First-principles data

* hexagonal Ca2NI (P6_3/mmc), +1% equibiaxial strain in (10-10): r2SCAN meta-GGA min. optical phonon freq. at Γ (imag. as negative) 49.95 1/cm, average electronic part of the relative permittivity 5.130, direction-averaged n(0) 2.265
* CdZn4Se4Te (Imm2): mBEEF average electron effective mass 0.12 m0
* monoclinic BaAg2TiF8 (barium silver titanium fluoride) (P2/m): optB88-vdW calculated direct gap Eg,dir 1.992 eV
* orthorhombic Li3BiTe4 (lithium bismuth telluride) (Cmmm): PET-OMAD-S (machine-learned potential) min. optical phonon freq. at Γ (imag. as negative) 45.42 1/cm
* rhombohedral HgInPSe (R3m): r2SCAN meta-GGA (remark: doubtful: the gap is so narrow that the bands may be inverted) average electron effective mass 0.03 m0
* tetragonal Be2SnGeAs4 (I-4), +1% equibiaxial strain in (001): mBEEF total energy per atom referenced to zero strain 1.823 meV per atom, average in-plane stress (tensile positive) 1.419 GPa
* tetragonal intermetallic WRu3AlGa (I4/mmm): DFT (PBEsol) formation energy per atom -0.36 eV atom⁻¹
* NaCl-type InSe, +3% uniaxial deformation along [001], cell otherwise fixed: r2SCAN meta-GGA average nearest-neighbour interatomic distance 2.931 angstrom, shortest In–X distance (X in the first shell) 2.931 angstrom, longest In–neighbour distance in the first coordination sphere 3.019 angstrom
* monoclinic intermetallic Ca2Mg3Pd2 (C2/m), +2% (001) biaxial strain, out-of-plane dimension fixed: DFT (PBEsol) calculated electronic band gap 0.00 eV
* tetragonal ordered MgSe0.25Te0.75 (I-42m), +1.6% equibiaxial strain in (001): DFT (PBEsol) atomic volume 31.7 Å³ per atom
* orthorhombic intermetallic Ti6HfNb2In3 (Cmmm): r2SCAN meta-GGA lattice parameter a 4.781 angstrom, length of lattice vector b 14.29 angstrom, unit cell dimension c 6.558 angstrom, volumetric mass density 7.381 g cm⁻³, average nearest-neighbour interatomic distance 2.838 angstrom, shortest Ti–X distance (X in the first shell) 2.793 angstrom
* rhombohedral Sc2GeS (R-3m): HSE06 hybrid DFT (remark: without LO-TO splitting) top zone-centre optical mode 276 1/cm
* orthorhombic HfZrTi2Ta4Ge4 (Amm2): HSE06 hybrid DFT calculated electronic band gap 0.00 eV
* monoclinic ScGaAl2N4 (scandium gallium aluminum nitride) (Cm), [001] axis strained uniaxially by -1%: SevenNet-l3i5+D3(BJ) (machine-learned potential) total energy per atom referenced to zero strain 0.732 meV per atom, uniaxial stress σ (positive in tension) -2.008 GPa
* TlTaF6 (R-3m): r2SCAN meta-GGA (remark: doubtful: two programs disagree under PBEsol) min. optical phonon freq. at Γ (imag. as negative) -45.16 1/cm
* rhombohedral LiYTeSe (R3m): r2SCAN meta-GGA volumetric mass density 4.828 g cm⁻³, average nearest-neighbour interatomic distance 2.917 angstrom, lattice parameter a 4.204 angstrom, unit cell dimension c 20.38 angstrom, average Te-site bond length (6 nearest neighbors) 3.023 angstrom
* orthorhombic FrCs3Cl4 (francium cesium chloride) (Cmmm): N12 average electron effective mass 0.42 m0
* orthorhombic Ti3N4 (titanium nitride) (Pnma): DFT (PBEsol) atomic volume 9.8 Å³ per atom
* tetragonal CoPtSi4 (cobalt platinum silicide) (P4/mmm): r2SCAN meta-GGA basal-plane ρe-ph at room temperature 12.86 μΩ·cm, e-ph resistivity at room temperature (I ∥ c) 18.78 μΩ·cm, electron-phonon interaction constant lambda 0.353, average distance an electron travels between collisions at room temperature 12.52 nm
* monoclinic Cs3RbLi2P2 (cesium rubidium lithium phosphide) (Pm), +3% uniaxial deformation along [100], cell otherwise fixed: r2SCAN meta-GGA average nearest-neighbour interatomic distance 3.056 angstrom, shortest Cs–X distance (X in the first shell) 3.672 angstrom, longest Cs–neighbour distance in the first coordination sphere 4.552 angstrom
* tetragonal TiNiCuSi2 (titanium nickel copper silicide) (I-4m2): HSE06 hybrid DFT calculated electronic band gap 0.00 eV
* tetragonal AgCuHgSnTe4 (I-4), P = 4 GPa: DFT (PBEsol) (remark: without LO-TO splitting) top zone-centre optical mode 207 1/cm
* cubic LiNbOsSi (lithium niobium osmium silicide) (F-43m): mBEEF calculated electronic band gap 0.30 eV
* Hf4NiAl (I422): MACE-MPA-0 (machine-learned potential) atomic volume 19.1 Å³ per atom
* monoclinic MgZnHgO3 (magnesium zinc mercury oxide) (P2/m): GAM average electron effective mass 0.26 m0
* trigonal Cu2Ga2Ge (copper gallium germanide) (P-3m1): HSE06 hybrid DFT atomic volume 16.0 Å³ per atom
* orthorhombic intermetallic W2IrRu (Cmmm): HISS calculated electronic band gap 0.00 eV
* tetragonal SnCd4Se5 (tin cadmium selenide) (I-4), +3% equibiaxial strain in (001): HSE06 hybrid DFT calculated direct gap Eg,dir 2.091 eV
* cubic intermetallic Cr3Al (Pm-3n), constrained to the Cr3Si lattice: r2SCAN meta-GGA net magnetic moment μ 0.00 Bohr magnetons per atom
* Pb3CdSeTe3 (Amm2): PET-OMAD-S (machine-learned potential) (remark: without LO-TO splitting) top zone-centre optical mode 136 1/cm
* trigonal RbScGeCl6 (P312): MACE-MPA-0 (machine-learned potential) atomic volume 33.0 Å³ per atom
* tetragonal intermetallic CoPt4Ni (P4/mmm): MACE-MPA-0 (machine-learned potential) formation energy per atom -0.09 eV atom⁻¹